| Compound | Case | Theory | Remark | ¹⁷O QCC (C_Q) [MHz] |
|---|---|---|---|---|
| amorphous-phase InGaZnO₄ | O atom (bonded to 2 In, 1 Ga and 1 Zn; to 3 In, 1 Ga and 1 Zn without the defect; 3.96 Å from the defect) at an O vacancy holding one H (charge -1; as H on metal; the missing O was bonded to 1 In, 1 Ga and 2 Zn; nearest metals Ga at 1.7 Å, Zn at 2.0 Å, Zn at 2.4 Å, In at 3.1 Å and Ga at 3.2 Å) | LAK on r2SCAN geometries | such values missed their lab check; a learned potential made the glass; it may ionize in a larger cell; metals trap two of the electrons, and in HSE06 such forms are almost never as stable as charge +1 | 1.70 |